Simulation summary

When Al<sub>3</sub>In<sub>2</sub>As<sub>4</sub>Sb (space group #119) is calculated with DFT-PBEsol, the hole effective mass m<sub>h</sub>* harmonically averaged over directions is 0.122 m₀.
We ran B1WC on MoAl<sub>6</sub>O<sub>12</sub> (space group #148) and found that its theoretical minimum direct energy gap is 3.953 eV.
When CsUF<sub>6</sub> (cesium hexafluorouranate(V)) (space group #148) is calculated with DFT-PBEsol, the shear modulus (VRH average) is 6.21 GPa, the E<sub>VRH</sub> is 15.60 GPa, the stiffness matrix element C11 is 26.43 GPa, the stiffness matrix element C12 is 6.69 GPa, the stiffness matrix element C13 is 1.86 GPa and the stiffness matrix element C33 is 23.31 GPa.
We ran OFR2 on BiNiPbF (space group #129) (uniaxial strain ε = +1.5% along [001]) (remark: doubtful: the k-mesh, or the interpolation on it, may be too coarse) and found that its electronic density of states near the Fermi level (within about 0.2 eV) is 0.620 states/eV per atom.
When XeBr2 (space group I4/mmm) is calculated with r2SCAN+D4, the static dielectric constant is 3.3.
When Al<sub>2</sub>YLaO<sub>6</sub> (space group #44) (pressurized to 9 GPa) is calculated with DFT-PBEsol, the cell volume per atom is 10.1 Å3/atom.
When Ni<sub>6</sub>TaSb (space group #123) is calculated with DFT-PBEsol (remark: without LO-TO splitting), the highest Γ-point phonon frequency is 256 cm⁻¹.
We ran DFT-r2SCAN on Ba3Te2O9 (space group R-3m) (remark: doubtful) and found that its hole effective mass m<sub>h</sub>* harmonically averaged over directions is 1.586 m₀.
We ran PET-MAD-S 1.6 (machine-learned potential) on Zn<sub>3</sub>Hg<sub>3</sub>CdSe<sub>7</sub> (space group #160) and found that its stiffness matrix element C44 is 16.44 GPa, its ν<sub>VRH</sub> is 0.340, its longitudinal sound velocity v<sub>l</sub> (polycrystalline) is 3.412 km s⁻¹, its transverse elastic wave velocity in the polycrystal is 1.679 km s⁻¹ and its θ<sub>D</sub> from the mean sound velocity is 188.3 K.
When Na<sub>2</sub>FeC<sub>5</sub>N<sub>6</sub>H<sub>4</sub>O<sub>3</sub> (space group #58) (-3% biaxial strain parallel to (001), zero out-of-plane strain) is calculated with DFT (LDA), the effective mass of electrons is 8.21 m₀.
We ran GFN1-xTB (tight binding) on W8Pt (space group I4/mmm) (at 8 GPa) and found that its cell volume per atom is 16.7 Å3/atom.
When TiOsFeAl (space group F-43m) is calculated with DFT-PBEsol, the orbital part of the moment on the most strongly magnetic element is 0.076 μB.
We ran DFT-HSE06 on β-Mg2P2O7 (space group C2/m) and found that its theoretical minimum direct energy gap is 7.826 eV and its median optical excitation energy is 15.24 eV.
We ran r2SCAN+rVV10 on cubic perovskite rubidium cadmium fluoride and found that its effective mass of electrons is 0.44 m₀.
When SnMgCu<sub>2</sub>S<sub>3</sub>Se (space group #9) is calculated with DFT-r2SCAN, the E<sub>form</sub> is -0.63 eV atom⁻¹.
When CdAg<sub>2</sub>SiSTe<sub>3</sub> (space group #8) is calculated with MS-PBEl, the E<sub>form</sub> is -0.21 eV atom⁻¹.